Q: What does GGA-PBEsol give for In5Sb4Bi (space group Imm2) (+0.75% biaxial strain in the (001) plane)?
A: The lattice constant a is 4.693 Å, the lattice constant b is 23.37 Å, the lattice constant c is 6.479 Å, the density is 5.937 g/cm³, the mean distance to the nearest neighbour is 2.837 Å and the shortest distance from In to its first shell of neighbours is 2.829 Å.

Task: estimate the MACE-MPA-0 (machine-learned potential) result for tetragonal NaAgSe (sodium silver selenide) (space group P4/nmm) ((001) biaxial strain, ε∥ = +1.5%, ε⊥ = 0).
Answer: lowest optical phonon at the zone centre (negative if imaginary) 58.74 cm⁻¹

Q: What does GGA-PBEsol give for Ga2AlN3 (space group Cm) (+1.5% biaxial strain in the (100) plane)?
A: The mean electron effective mass is 0.21 m_e.

Q: What does PBE+D3(BJ) give for rhombohedral ordered In0.25Ga0.75P (space group R3m)?
A: The volume is 21.7 Å³/atom.